amorphous InGaZnO4 with 6.9 OH per nm², O atom (in CO2; bonded to C, and to In of the surface) of reacted CO2 (turned into CHO3 (with OH from the slab, on In and Zn)), coverage 0.86 per nm²
functional: HSE06 ΔSCF on r²SCAN+rVV10 geometries
remark: not checked against measurements; one small patch, and a learned potential made the glass; the surface is metastable, as it has a lower form; other products may be lower
O 1s core-level shift with respect to C-bound O in gaseous CO2: -4.36 eV